Computed values

silicon (111) surface with one CH₃ bonded to every outermost atom, surface Si atom (bonded to 3 Si, and to C of the adsorbate; 1.9 Å below the adsorbate-free surface's top heavy atom) beside reacted C2H4 (turned into C3H7 (with CH3 from the slab, on Si)), areal coverage of 0.87 per square nanometer
functional: r2SCAN ΔSCF on r2SCAN+rVV10 geometries
remark: other products may be lower
Si 2p3/2 core-level binding energy (CLBE, from the surface's pre-adsorption vacuum level, aligned to one measured peak): 103.29 eV
Si 2p3/2 binding energy shift relative to the substrate peak: 0.24 eV
Si 2p3/2 XPS shift due to initial-state effects, measured from the substrate's own peak: 0.05 eV
screening component of the substrate-referenced silicon 2p3/2 binding-energy shift: 0.19 eV

adsorbate-free β-Si₃N₄(0001), surface Si atom (bonded to H and 3 N; 0.2 Å below the adsorbate-free surface's top heavy atom; one of 2 alike) beside reacted Si2H6 (split into SiH2 (on N and Si), H (on Si) and SiH3 (on N and Si)), areal coverage of 0.67 per square nanometer
functional: HSE06 ΔSCF on r2SCAN+rVV10 geometries
remark: its lab check passed, but had no case like this; the surface is metastable, as it has a lower form; other products may be lower
Si 2p3/2 core-level binding energy (CLBE, from the surface's pre-adsorption vacuum level, aligned to one measured peak): 106.93 eV
Si 2p3/2 binding energy shift relative to the substrate peak: 0.12 eV